DFT results

[r²SCAN] LiFe2Ru6Al3 (Immm), (011) surface: WF = 3.7 eV